DFT results

With PBEsol on r2SCAN+rVV10 geometries, we obtain for an unsupported 6-cation-layer HfO2 (001) slab cleaved from the tetragonal P42/nmc phase (indexed on a 3.6 × 3.6 × 5.2 Å cell, with 2 H2O taken up on each face per 25 Å² cell) (remark: not checked against measurements; the film left that phase as it relaxed, and what it became depends on the search) an excess energy per surface area (mean of both faces, relative to the crystal and free H2O at 0 K) of -0.572 J/m² and an energy relative to the bulk monoclinic (P21/c) phase and free H2O at 0 K of -16.3 meV per cation.